Simulation summary

When amorphous As2Se3 with one added Rh atom (charge: +1, configurational average over supercells) is calculated with r2SCAN (remark: a learned potential made the glass), the Q_Bader(Rh) at the saddle point of the migration path is 0.15 e, the M_tot at the migration TS is 0.0 μB, the nearest-neighbour distance of Rh at the migration saddle point is 2.38 angstrom and the strain energy of the amorphous host at the migration saddle point is 1.46 eV. We ran r2SCAN on Rh_Ir in Ir in #225 and found that its Rh Bader charge is 0.13 e, its local magnetic moment on Rh is 0 μB and its shortest rhodium-iridium distance is 2.72 angstrom.